Calculated properties

When Cs2CrF5 (space group P4/mmm) is calculated with HSE06 hybrid DFT, the calculated minimum direct band gap is 5.07 eV and the calculated density is 3.87 g/cm3. When K2TlClF4 (space group P4/mmm) is calculated with HSE06 hybrid DFT, the calculated minimum direct band gap is 2.29 eV. When monoclinic ReHf₂LiO₈ (space group P2/c, no. 13) is calculated with r2SCANh, the calculated minimum direct band gap is 2.94 eV, the calculated band-gap energy (incl. SOC) is 2.81 eV, the calculated density is 8.03 g/cm3 and the decomposition energy ΔEd (compound minus competing phases) is 196 meV atom⁻¹. We ran HSE06 hybrid DFT on trigonal Pb₂BrF₃ (space group P3̄m1, no. 164) and found that its calculated minimum direct band gap is 5.02 eV.